Calculated properties

When O_i–Vac_Ge in zinc-blende Si0.5Ge0.5 (an ordered alloy, charge 0, C2v symmetry, atom: the defect's O, with 2 Si as neighbours) is calculated with r2SCAN, the Si-O-Si angle is 153 °.